DFT results

We ran rev-vdW-DF2 on the reaction H2* → 2 H* on Si-terminated tetragonal WSi2(112) precovered with 12.1 Si per nm² (1.24 nm² cell) (remark: the surface itself rearranges) and found that its r‡(H–H), breaking bond is 1.18 Å, its transition-state imaginary-mode wavenumber with immobile slab atoms, sign dropped is 945 cm^-1, its transition-state net Bader charge of the adsorbate is -0.67 e and its zero-point energy correction to the forward activation energy is -0.04 eV.